Simulation summary

| Crystal | Space group | System | Method | Remark | Result |
|---|---|---|---|---|---|
| Pt3Ge | I4/mcm, no. 140 | holes | HSE06 + SOC | - | absolute Seebeck coefficient S(T = 300 K) at doping level N = 1e+18 cm⁻³ 50 μV K⁻¹; absolute Seebeck coefficient S(T = 300 K) at doping level N = 1e+19 cm⁻³ 52 μV K⁻¹; absolute Seebeck coefficient S(T = 300 K) at doping level N = 1e+20 cm⁻³ 63 μV K⁻¹; absolute Seebeck coefficient S(T = 300 K) at doping level N = 1e+21 cm⁻³ 62 μV K⁻¹ |
| Ag2CdSnS4 | Pm | holes | r2SCAN + SOC | The undoped crystal's own electrons and holes change the coefficient by 10 μV/K or more up to 10²⁰ per cm³ at 300 K, up to 10²⁰ at 600 K and up to 10²⁰ at 900 K, and the second set's often at heavier doping and lower temperature too. Those values, of which some even have their sign reversed, hang on the gap, and on giving electrons and holes the same relaxation time. r2SCAN can close a real gap. HSE06 gives these bands a gap of 0.41 eV | absolute Seebeck coefficient S(T = 300 K) at doping level N = 1e+18 cm⁻³ -17 μV K⁻¹; absolute Seebeck coefficient S(T = 300 K) at doping level N = 1e+19 cm⁻³ 48 μV K⁻¹; absolute Seebeck coefficient S(T = 300 K) at doping level N = 1e+20 cm⁻³ 122 μV K⁻¹; absolute Seebeck coefficient S(T = 300 K) at doping level N = 1e+21 cm⁻³ 48 μV K⁻¹ |
| Ga4HgP4Se | R3m, no. 160 | free carriers (electrons) | HSE06 + SOC | - | absolute Seebeck coefficient S(T = 300 K) at doping level N = 1e+18 cm⁻³ -233 μV K⁻¹; absolute Seebeck coefficient S(T = 300 K) at doping level N = 1e+19 cm⁻³ -107 μV K⁻¹; absolute Seebeck coefficient S(T = 300 K) at doping level N = 1e+20 cm⁻³ -112 μV K⁻¹; absolute Seebeck coefficient S(T = 300 K) at doping level N = 1e+21 cm⁻³ -45 μV K⁻¹ |
| anti-K2NiF4-type Ba4Sb2O | - | free carriers (electrons) | r2SCAN + SOC | The undoped crystal's own electrons and holes change the coefficient by 10 μV/K or more up to 10¹⁸ per cm³ at 900 K, and the second set's often at heavier doping and lower temperature too. Those values hang on the gap, and on giving electrons and holes the same relaxation time. r2SCAN usually makes a gap too narrow. HSE06 gives these bands a gap of 0.95 eV | absolute Seebeck coefficient S(T = 300 K) at doping level N = 1e+18 cm⁻³ -333 μV K⁻¹; absolute Seebeck coefficient S(T = 300 K) at doping level N = 1e+19 cm⁻³ -152 μV K⁻¹; absolute Seebeck coefficient S(T = 300 K) at doping level N = 1e+20 cm⁻³ -44 μV K⁻¹ |
| MoTe2 | P-6m2 | holes | HSE06 + SOC | - | absolute Seebeck coefficient S(T = 300 K) at doping level N = 1e+18 cm⁻³ 506 μV K⁻¹; absolute Seebeck coefficient S(T = 300 K) at doping level N = 1e+19 cm⁻³ 315 μV K⁻¹; absolute Seebeck coefficient S(T = 300 K) at doping level N = 1e+20 cm⁻³ 165 μV K⁻¹; absolute Seebeck coefficient S(T = 300 K) at doping level N = 1e+21 cm⁻³ 48 μV K⁻¹ |
| SrNb2O11P2 | R-3m, no. 166 | free carriers (electrons) | r2SCAN + SOC | - | absolute Seebeck coefficient S(T = 300 K) at doping level N = 1e+18 cm⁻³ -519 μV K⁻¹; absolute Seebeck coefficient S(T = 300 K) at doping level N = 1e+19 cm⁻³ -324 μV K⁻¹; absolute Seebeck coefficient S(T = 300 K) at doping level N = 1e+20 cm⁻³ -147 μV K⁻¹; absolute Seebeck coefficient S(T = 300 K) at doping level N = 1e+21 cm⁻³ -133 μV K⁻¹ |
| α-tungsten carbide | - | free carriers (electrons) | r2SCAN + SOC | The undoped crystal's own electrons and holes change the coefficient by 10 μV/K or more up to 10²¹ per cm³ at 300 K, up to 10²¹ at 600 K and up to 10²¹ at 900 K, and the second set's often at heavier doping and lower temperature too. Those values, of which some even have their sign reversed, hang on the overlap, and on giving electrons and holes the same relaxation time. r2SCAN can close a real gap. HSE06 gives these bands no gap | absolute Seebeck coefficient S(T = 300 K) at doping level N = 1e+18 cm⁻³ 12 μV K⁻¹; absolute Seebeck coefficient S(T = 300 K) at doping level N = 1e+19 cm⁻³ 12 μV K⁻¹; absolute Seebeck coefficient S(T = 300 K) at doping level N = 1e+20 cm⁻³ 12 μV K⁻¹; absolute Seebeck coefficient S(T = 300 K) at doping level N = 1e+21 cm⁻³ 9 μV K⁻¹ |
| NbBi3O7 | C2221, no. 20 | free carriers (electrons) | r2SCAN + SOC | - | absolute Seebeck coefficient S(T = 300 K) at doping level N = 1e+18 cm⁻³ -483 μV K⁻¹; absolute Seebeck coefficient S(T = 300 K) at doping level N = 1e+19 cm⁻³ -293 μV K⁻¹; absolute Seebeck coefficient S(T = 300 K) at doping level N = 1e+20 cm⁻³ -154 μV K⁻¹; absolute Seebeck coefficient S(T = 300 K) at doping level N = 1e+21 cm⁻³ -71 μV K⁻¹ |
| L12 Al3Lu | - | holes | r2SCAN + SOC | The undoped crystal's own electrons and holes change the coefficient by 10 μV/K or more up to 10²¹ per cm³ at 300 K, up to 10²¹ at 600 K and up to 10²¹ at 900 K, and the second set's often at heavier doping and lower temperature too. Those values, of which some even have their sign reversed, hang on the overlap, and on giving electrons and holes the same relaxation time. r2SCAN can close a real gap. HSE06 gives these bands no gap | absolute Seebeck coefficient S(T = 300 K) at doping level N = 1e+18 cm⁻³ 0 μV K⁻¹; absolute Seebeck coefficient S(T = 300 K) at doping level N = 1e+19 cm⁻³ 0 μV K⁻¹; absolute Seebeck coefficient S(T = 300 K) at doping level N = 1e+20 cm⁻³ 0 μV K⁻¹; absolute Seebeck coefficient S(T = 300 K) at doping level N = 1e+21 cm⁻³ 0 μV K⁻¹ |
| HfCoAs | Pnma | electrons | r2SCAN + SOC | The undoped crystal's own electrons and holes change the coefficient by 10 μV/K or more up to 10²⁰ per cm³ at 300 K, up to 10²¹ at 600 K and up to 10²¹ at 900 K, and the second set's often at heavier doping and lower temperature too. Those values hang on the overlap, and on giving electrons and holes the same relaxation time. r2SCAN can close a real gap. HSE06 gives these bands no gap | absolute Seebeck coefficient S(T = 300 K) at doping level N = 1e+18 cm⁻³ -33 μV K⁻¹; absolute Seebeck coefficient S(T = 300 K) at doping level N = 1e+19 cm⁻³ -35 μV K⁻¹; absolute Seebeck coefficient S(T = 300 K) at doping level N = 1e+20 cm⁻³ -48 μV K⁻¹; absolute Seebeck coefficient S(T = 300 K) at doping level N = 1e+21 cm⁻³ -32 μV K⁻¹ |
| Rb2NiF6 (rubidium hexafluoronickelate(IV)) | Fm-3m, no. 225 | free carriers (electrons) | HSE06 + SOC | - | absolute Seebeck coefficient S(T = 300 K) at doping level N = 1e+18 cm⁻³ -728 μV K⁻¹; absolute Seebeck coefficient S(T = 300 K) at doping level N = 1e+19 cm⁻³ -529 μV K⁻¹; absolute Seebeck coefficient S(T = 300 K) at doping level N = 1e+20 cm⁻³ -333 μV K⁻¹; absolute Seebeck coefficient S(T = 300 K) at doping level N = 1e+21 cm⁻³ -150 μV K⁻¹ |
| Sn2MgLa6S14 | P3, no. 143 | holes | HSE06 + SOC | - | absolute Seebeck coefficient S(T = 300 K) at doping level N = 1e+18 cm⁻³ 469 μV K⁻¹; absolute Seebeck coefficient S(T = 300 K) at doping level N = 1e+19 cm⁻³ 275 μV K⁻¹; absolute Seebeck coefficient S(T = 300 K) at doping level N = 1e+20 cm⁻³ 113 μV K⁻¹; absolute Seebeck coefficient S(T = 300 K) at doping level N = 1e+21 cm⁻³ 42 μV K⁻¹ |
| BiAgK2 | Cmcm, no. 63 | free carriers (electrons) | r2SCAN + SOC | The undoped crystal's own electrons and holes change the coefficient by 10 μV/K or more up to 10¹⁸ per cm³ at 900 K, and the second set's often at heavier doping and lower temperature too. Those values hang on the gap, and on giving electrons and holes the same relaxation time. r2SCAN usually makes a gap too narrow. HSE06 gives these bands a gap of 1.12 eV | absolute Seebeck coefficient S(T = 300 K) at doping level N = 1e+18 cm⁻³ -310 μV K⁻¹; absolute Seebeck coefficient S(T = 300 K) at doping level N = 1e+19 cm⁻³ -142 μV K⁻¹; absolute Seebeck coefficient S(T = 300 K) at doping level N = 1e+20 cm⁻³ -71 μV K⁻¹; absolute Seebeck coefficient S(T = 300 K) at doping level N = 1e+21 cm⁻³ -50 μV K⁻¹ |
| KZnPO4 | Pna21 | holes | r2SCAN + SOC | The holes are so heavy that they may hop rather than move in bands, which the calculation assumes | absolute Seebeck coefficient S(T = 300 K) at doping level N = 1e+18 cm⁻³ 782 μV K⁻¹; absolute Seebeck coefficient S(T = 300 K) at doping level N = 1e+19 cm⁻³ 583 μV K⁻¹; absolute Seebeck coefficient S(T = 300 K) at doping level N = 1e+20 cm⁻³ 385 μV K⁻¹; absolute Seebeck coefficient S(T = 300 K) at doping level N = 1e+21 cm⁻³ 190 μV K⁻¹ |
| cubic double perovskite barium zinc tungstate | - | free carriers (electrons) | HSE06 + SOC | - | absolute Seebeck coefficient S(T = 300 K) at doping level N = 1e+18 cm⁻³ -658 μV K⁻¹; absolute Seebeck coefficient S(T = 300 K) at doping level N = 1e+19 cm⁻³ -460 μV K⁻¹; absolute Seebeck coefficient S(T = 300 K) at doping level N = 1e+20 cm⁻³ -266 μV K⁻¹; absolute Seebeck coefficient S(T = 300 K) at doping level N = 1e+21 cm⁻³ -102 μV K⁻¹ |
| ZnMgSe2 | P3m1, no. 156 | holes | r2SCAN + SOC | - | absolute Seebeck coefficient S(T = 300 K) at doping level N = 1e+18 cm⁻³ 515 μV K⁻¹; absolute Seebeck coefficient S(T = 300 K) at doping level N = 1e+19 cm⁻³ 323 μV K⁻¹; absolute Seebeck coefficient S(T = 300 K) at doping level N = 1e+20 cm⁻³ 163 μV K⁻¹; absolute Seebeck coefficient S(T = 300 K) at doping level N = 1e+21 cm⁻³ 49 μV K⁻¹ |
| ilmenite-type zinc metastannate | - | holes | r2SCAN + SOC | - | absolute Seebeck coefficient S(T = 300 K) at doping level N = 1e+18 cm⁻³ 795 μV K⁻¹; absolute Seebeck coefficient S(T = 300 K) at doping level N = 1e+19 cm⁻³ 596 μV K⁻¹; absolute Seebeck coefficient S(T = 300 K) at doping level N = 1e+20 cm⁻³ 398 μV K⁻¹; absolute Seebeck coefficient S(T = 300 K) at doping level N = 1e+21 cm⁻³ 206 μV K⁻¹ |
| Cu3TaTe3Se | R3m | electrons | HSE06 + SOC | - | absolute Seebeck coefficient S(T = 300 K) at doping level N = 1e+18 cm⁻³ -624 μV K⁻¹; absolute Seebeck coefficient S(T = 300 K) at doping level N = 1e+19 cm⁻³ -426 μV K⁻¹; absolute Seebeck coefficient S(T = 300 K) at doping level N = 1e+20 cm⁻³ -232 μV K⁻¹; absolute Seebeck coefficient S(T = 300 K) at doping level N = 1e+21 cm⁻³ -70 μV K⁻¹ |
| AgLa3O6 | P2/m, no. 10 | holes | r2SCAN + SOC | The undoped crystal's own electrons and holes change the coefficient by 10 μV/K or more up to 10¹⁸ per cm³ at 900 K, and the second set's often at heavier doping and lower temperature too. Those values hang on the gap, and on giving electrons and holes the same relaxation time. r2SCAN usually makes a gap too narrow. HSE06 gives these bands a gap of 2.47 eV | absolute Seebeck coefficient S(T = 300 K) at doping level N = 1e+18 cm⁻³ 637 μV K⁻¹; absolute Seebeck coefficient S(T = 300 K) at doping level N = 1e+19 cm⁻³ 439 μV K⁻¹; absolute Seebeck coefficient S(T = 300 K) at doping level N = 1e+20 cm⁻³ 250 μV K⁻¹; absolute Seebeck coefficient S(T = 300 K) at doping level N = 1e+21 cm⁻³ 111 μV K⁻¹ |
| Ag3RbS2 | C2/m, no. 12 | free carriers (electrons) | r2SCAN + SOC | The undoped crystal's own electrons and holes change the coefficient by 10 μV/K or more up to 10¹⁸ per cm³ at 600 K and up to 10¹⁹ at 900 K, and the second set's often at heavier doping and lower temperature too. Those values hang on the gap, and on giving electrons and holes the same relaxation time. r2SCAN usually makes a gap too narrow. HSE06 gives these bands a gap of 1.15 eV | absolute Seebeck coefficient S(T = 300 K) at doping level N = 1e+18 cm⁻³ -315 μV K⁻¹; absolute Seebeck coefficient S(T = 300 K) at doping level N = 1e+19 cm⁻³ -139 μV K⁻¹; absolute Seebeck coefficient S(T = 300 K) at doping level N = 1e+20 cm⁻³ -42 μV K⁻¹ |
| Cu7BaK3S6 | C2/m, no. 12 | free carriers (electrons) | HSE06 + SOC | - | absolute Seebeck coefficient S(T = 300 K) at doping level N = 1e+18 cm⁻³ -499 μV K⁻¹; absolute Seebeck coefficient S(T = 300 K) at doping level N = 1e+19 cm⁻³ -301 μV K⁻¹; absolute Seebeck coefficient S(T = 300 K) at doping level N = 1e+20 cm⁻³ -110 μV K⁻¹; absolute Seebeck coefficient S(T = 300 K) at doping level N = 1e+21 cm⁻³ -14 μV K⁻¹ |
| Cu3PSe2S2 | Pmn21, no. 31 | free carriers (electrons) | r2SCAN + SOC | The undoped crystal's own electrons and holes change the coefficient by 10 μV/K or more up to 10¹⁹ per cm³ at 900 K, and the second set's often at heavier doping and lower temperature too. Those values hang on the gap, and on giving electrons and holes the same relaxation time. r2SCAN usually makes a gap too narrow. HSE06 gives these bands a gap of 1.56 eV | absolute Seebeck coefficient S(T = 300 K) at doping level N = 1e+18 cm⁻³ -402 μV K⁻¹; absolute Seebeck coefficient S(T = 300 K) at doping level N = 1e+19 cm⁻³ -250 μV K⁻¹; absolute Seebeck coefficient S(T = 300 K) at doping level N = 1e+20 cm⁻³ -168 μV K⁻¹; absolute Seebeck coefficient S(T = 300 K) at doping level N = 1e+21 cm⁻³ -62 μV K⁻¹ |
| Ca3Cu2Zn2P4 | P-3m1 | electrons | HSE06 + SOC | - | absolute Seebeck coefficient S(T = 300 K) at doping level N = 1e+18 cm⁻³ -550 μV K⁻¹; absolute Seebeck coefficient S(T = 300 K) at doping level N = 1e+19 cm⁻³ -353 μV K⁻¹; absolute Seebeck coefficient S(T = 300 K) at doping level N = 1e+20 cm⁻³ -171 μV K⁻¹; absolute Seebeck coefficient S(T = 300 K) at doping level N = 1e+21 cm⁻³ -64 μV K⁻¹ |
| Sm2O2Se | P-3m1 | electrons | HSE | - | absolute Seebeck coefficient S(T = 300 K) at doping level N = 1e+18 cm⁻³ -485 μV K⁻¹; absolute Seebeck coefficient S(T = 300 K) at doping level N = 1e+19 cm⁻³ -290 μV K⁻¹; absolute Seebeck coefficient S(T = 300 K) at doping level N = 1e+20 cm⁻³ -118 μV K⁻¹; absolute Seebeck coefficient S(T = 300 K) at doping level N = 1e+21 cm⁻³ -34 μV K⁻¹ |
| Heusler TiRu2Si | - | holes | r2SCAN + SOC | The undoped crystal's own electrons and holes change the coefficient by 10 μV/K or more up to 10¹⁹ per cm³ at 300 K, up to 10¹⁹ at 600 K and up to 10²⁰ at 900 K, and the second set's often at heavier doping and lower temperature too. Those values hang on the gap, and on giving electrons and holes the same relaxation time. HSE06 gives these bands a gap of 0.71 eV | absolute Seebeck coefficient S(T = 300 K) at doping level N = 1e+18 cm⁻³ 90 μV K⁻¹; absolute Seebeck coefficient S(T = 300 K) at doping level N = 1e+19 cm⁻³ 178 μV K⁻¹; absolute Seebeck coefficient S(T = 300 K) at doping level N = 1e+20 cm⁻³ 74 μV K⁻¹ |
| beta-gallium oxyhydroxide | Pmn21, no. 31 | free carriers (electrons) | HSE06 + SOC | - | absolute Seebeck coefficient S(T = 300 K) at doping level N = 1e+18 cm⁻³ -347 μV K⁻¹; absolute Seebeck coefficient S(T = 300 K) at doping level N = 1e+19 cm⁻³ -162 μV K⁻¹; absolute Seebeck coefficient S(T = 300 K) at doping level N = 1e+20 cm⁻³ -45 μV K⁻¹ |
| RbCdCO3F | P-6c2, no. 188 | holes | r2SCAN + SOC | The holes are so heavy that they may hop rather than move in bands, which the calculation assumes | absolute Seebeck coefficient S(T = 300 K) at doping level N = 1e+18 cm⁻³ 859 μV K⁻¹; absolute Seebeck coefficient S(T = 300 K) at doping level N = 1e+19 cm⁻³ 661 μV K⁻¹; absolute Seebeck coefficient S(T = 300 K) at doping level N = 1e+20 cm⁻³ 462 μV K⁻¹; absolute Seebeck coefficient S(T = 300 K) at doping level N = 1e+21 cm⁻³ 262 μV K⁻¹ |
| MoWS4 | P-3m1, no. 164 | free carriers (electrons) | HSE06 + SOC | - | absolute Seebeck coefficient S(T = 300 K) at doping level N = 1e+18 cm⁻³ -543 μV K⁻¹; absolute Seebeck coefficient S(T = 300 K) at doping level N = 1e+19 cm⁻³ -346 μV K⁻¹; absolute Seebeck coefficient S(T = 300 K) at doping level N = 1e+20 cm⁻³ -160 μV K⁻¹; absolute Seebeck coefficient S(T = 300 K) at doping level N = 1e+21 cm⁻³ -57 μV K⁻¹ |
| PdLi2F6 | P42/mnm, no. 136 | free carriers (electrons) | r2SCAN + SOC | - | absolute Seebeck coefficient S(T = 300 K) at doping level N = 1e+18 cm⁻³ -803 μV K⁻¹; absolute Seebeck coefficient S(T = 300 K) at doping level N = 1e+19 cm⁻³ -604 μV K⁻¹; absolute Seebeck coefficient S(T = 300 K) at doping level N = 1e+20 cm⁻³ -406 μV K⁻¹; absolute Seebeck coefficient S(T = 300 K) at doping level N = 1e+21 cm⁻³ -204 μV K⁻¹ |
| pyrochlore-type indium disilicate | - | free carriers (electrons) | r2SCAN + SOC | - | absolute Seebeck coefficient S(T = 300 K) at doping level N = 1e+18 cm⁻³ -342 μV K⁻¹; absolute Seebeck coefficient S(T = 300 K) at doping level N = 1e+19 cm⁻³ -159 μV K⁻¹; absolute Seebeck coefficient S(T = 300 K) at doping level N = 1e+20 cm⁻³ -44 μV K⁻¹ |
| Ga4CdAs4S | R3m, no. 160 | free carriers (electrons) | r2SCAN + SOC | - | absolute Seebeck coefficient S(T = 300 K) at doping level N = 1e+18 cm⁻³ -153 μV K⁻¹; absolute Seebeck coefficient S(T = 300 K) at doping level N = 1e+19 cm⁻³ -46 μV K⁻¹ |
| Cs2ZrO3 (cesium zirconate) | Cmcm, no. 63 | free carriers (electrons) | r2SCAN + SOC | - | absolute Seebeck coefficient S(T = 300 K) at doping level N = 1e+18 cm⁻³ -505 μV K⁻¹; absolute Seebeck coefficient S(T = 300 K) at doping level N = 1e+19 cm⁻³ -311 μV K⁻¹; absolute Seebeck coefficient S(T = 300 K) at doping level N = 1e+20 cm⁻³ -142 μV K⁻¹; absolute Seebeck coefficient S(T = 300 K) at doping level N = 1e+21 cm⁻³ -41 μV K⁻¹ |